Calculated properties

When a magnesium interstitial defect (Mgᵢ) in rhombohedral titanium sulfide TiS₂ [R3̄m, rhombohedral] is calculated with the study of a defect (r2SCAN+rVV10, against HSE06's band edges), the energy to form the interstitial from its elemental reservoir at a mid-gap Fermi level is -3.27 eV.
We ran the study of a defect (r2SCAN, against HSE06's band edges) on a magnesium interstitial defect (Mgᵢ) in scheelite VErO₄ and found that its energy to form the interstitial from its elemental reservoir at a mid-gap Fermi level is -2.26 eV.